Bi5Mn3Fe3O18 (space group No. 1) by r2SCAN+U => formation energy -1.55 eV/atom
CaAu2 (space group I4/mmm), no spin by r²SCAN => formation energy -0.71 eV/atom
Na3Ba2V2Se8 (space group No. 1) by r²SCAN => formation energy -1.34 eV/atom
TiI2F2 (space group No. 146) by r2SCAN+D4 => formation energy -2.28 eV/atom